DFT results

Formula, Symmetry, Theory, Cohesive energy [eV per atom]
L10 PtHg, -, r²SCAN, 3.08
tetragonal WSi2, I4/mmm, r2SCAN+rVV10, 6.34